Simulation summary

r²SCAN+U shifted to the HSE06 gap predicts that Li2CeYF8 in I-4 has a photon energy hν at the 1 per micron onset of direct absorption of 6.94 eV, a calculated absorption onset relative to the band gap of 2.07 eV, a photon energy hν at the 10 per micron onset of direct absorption of 6.99 eV, a 589 nm absorption coefficient due to k-conserving transitions of 0.00 per μm and an ideal PCE at 0.5 μm absorber thickness (direct transitions only) of 0.0 %. r²SCAN+rVV10 shifted to the HSE06 gap predicts that Li2In2TeS3 in #5 has a photon energy hν at the 1 per micron onset of direct absorption of 2.84 eV, a calculated absorption onset relative to the band gap of 0.09 eV, a photon energy hν at the 10 per micron onset of direct absorption of 3.53 eV, a 589 nm absorption coefficient due to k-conserving transitions of 0.00 per μm and an ideal PCE at 0.5 μm absorber thickness (direct transitions only) of 6.4 %. r²SCAN+rVV10 shifted to the HSE06 gap gives Ta2OCl8 in #12 a photon energy hν at the 1 per micron onset of direct absorption of 4.20 eV, a calculated absorption onset relative to the band gap of 0.11 eV, a photon energy hν at the 10 per micron onset of direct absorption of 4.39 eV, a 589 nm absorption coefficient due to k-conserving transitions of 0.00 per μm and an ideal PCE at 0.5 μm absorber thickness (direct transitions only) of 0.0 %. r²SCAN shifted to the HSE06 gap + spin-orbit coupling gives protactinium pentafluoride (PaF5) in #87 a photon energy hν at the 1 per micron onset of direct absorption of 6.38 eV, a calculated absorption onset relative to the band gap of 0.19 eV, a photon energy hν at the 10 per micron onset of direct absorption of 7.50 eV, a 589 nm absorption coefficient due to k-conserving transitions of 0.00 per μm and an ideal PCE at 0.5 μm absorber thickness (direct transitions only) of 0.0 %. r²SCAN shifted to the HSE06 gap gives spinel Cu2GeO4 in #141 a photon energy hν at the 1 per micron onset of direct absorption of 4.04 eV, a calculated absorption onset relative to the band gap of 0.04 eV, a photon energy hν at the 10 per micron onset of direct absorption of 4.28 eV, a 589 nm absorption coefficient due to k-conserving transitions of 0.00 per μm and an ideal PCE at 0.5 μm absorber thickness (direct transitions only) of 0.0 %. r²SCAN shifted to the HSE06 gap gives K3BS3O12 in #73 a photon energy hν at the 1 per micron onset of direct absorption of 8.68 eV, a calculated absorption onset relative to the band gap of 1.38 eV, a photon energy hν at the 10 per micron onset of direct absorption of 9.51 eV, a 589 nm absorption coefficient due to k-conserving transitions of 0.00 per μm and an ideal PCE at 0.5 μm absorber thickness (direct transitions only) of 0.0 %. r²SCAN+U shifted to the HSE06 gap gives MgTiF5 in #15 a photon energy hν at the 1 per micron onset of direct absorption of 5.24 eV, a calculated absorption onset relative to the band gap of 1.68 eV, a photon energy hν at the 10 per micron onset of direct absorption of 7.90 eV, a 589 nm absorption coefficient due to k-conserving transitions of 0.00 per μm and an ideal PCE at 0.5 μm absorber thickness (direct transitions only) of 0.0 %. r²SCAN shifted to the HSE06 gap gives potassium metavanadate (KVO3) in #57 a photon energy hν at the 1 per micron onset of direct absorption of 4.68 eV, a calculated absorption onset relative to the band gap of 0.02 eV, a photon energy hν at the 10 per micron onset of direct absorption of 4.79 eV, a 589 nm absorption coefficient due to k-conserving transitions of 0.00 per μm and an ideal PCE at 0.5 μm absorber thickness (direct transitions only) of 0.0 %. r²SCAN shifted to the HSE06 gap predicts that KY(SeO3)2 in #62 has a photon energy hν at the 1 per micron onset of direct absorption of 5.91 eV, a calculated absorption onset relative to the band gap of 0.20 eV, a photon energy hν at the 10 per micron onset of direct absorption of 6.07 eV, a 589 nm absorption coefficient due to k-conserving transitions of 0.00 per μm and an ideal PCE at 0.5 μm absorber thickness (direct transitions only) of 0.0 %. r²SCAN shifted to the HSE06 gap predicts that NaScIn2F6 in #160 has a photon energy hν at the 1 per micron onset of direct absorption of 4.36 eV, a calculated absorption onset relative to the band gap of 0.25 eV, a photon energy hν at the 10 per micron onset of direct absorption of 4.45 eV, a 589 nm absorption coefficient due to k-conserving transitions of 0.00 per μm and an ideal PCE at 0.5 μm absorber thickness (direct transitions only) of 0.0 %. r²SCAN+rVV10 shifted to the HSE06 gap predicts that Cs5AuI4 in #87 has a photon energy hν at the 1 per micron onset of direct absorption of 4.14 eV, a calculated absorption onset relative to the band gap of 0.04 eV, a photon energy hν at the 10 per micron onset of direct absorption of 4.14 eV, a 589 nm absorption coefficient due to k-conserving transitions of 0.00 per μm and an ideal PCE at 0.5 μm absorber thickness (direct transitions only) of 0.0 %. r²SCAN+rVV10 shifted to the HSE06 gap predicts that C12H8Cl2CoN4 in #43 has a photon energy hν at the 1 per micron onset of direct absorption of 3.58 eV, a calculated absorption onset relative to the band gap of 0.25 eV, a photon energy hν at the 10 per micron onset of direct absorption of 5.40 eV, a 589 nm absorption coefficient due to k-conserving transitions of 0.00 per μm and an ideal PCE at 0.5 μm absorber thickness (direct transitions only) of 0.9 %. r²SCAN shifted to the HSE06 gap predicts that Sr3B2S6 in #15 has a photon energy hν at the 1 per micron onset of direct absorption of 4.13 eV, a calculated absorption onset relative to the band gap of 0.83 eV, a photon energy hν at the 10 per micron onset of direct absorption of 4.62 eV, a 589 nm absorption coefficient due to k-conserving transitions of 0.00 per μm and an ideal PCE at 0.5 μm absorber thickness (direct transitions only) of 0.3 %. r²SCAN+rVV10 shifted to the HSE06 gap predicts that KCdScBr6 in #163 has a photon energy hν at the 1 per micron onset of direct absorption of 4.29 eV, a calculated absorption onset relative to the band gap of 0.01 eV, a photon energy hν at the 10 per micron onset of direct absorption of 4.63 eV, a 589 nm absorption coefficient due to k-conserving transitions of 0.00 per μm and an ideal PCE at 0.5 μm absorber thickness (direct transitions only) of 0.0 %. r²SCAN+rVV10 shifted to the HSE06 gap predicts that C15H15FN4O4 in #2 has a photon energy hν at the 1 per micron onset of direct absorption of 4.11 eV, a calculated absorption onset relative to the band gap of 0.04 eV, a photon energy hν at the 10 per micron onset of direct absorption of 4.57 eV, a 589 nm absorption coefficient due to k-conserving transitions of 0.00 per μm and an ideal PCE at 0.5 μm absorber thickness (direct transitions only) of 0.0 %. r²SCAN+rVV10 shifted to the HSE06 gap predicts that C12H12Br6N6Re in #2 has a photon energy hν at the 1 per micron onset of direct absorption of 3.12 eV, a calculated absorption onset relative to the band gap of 0.14 eV, a photon energy hν at the 10 per micron onset of direct absorption of 3.94 eV, a 589 nm absorption coefficient due to k-conserving transitions of 0.00 per μm and an ideal PCE at 0.5 μm absorber thickness (direct transitions only) of 2.2 %.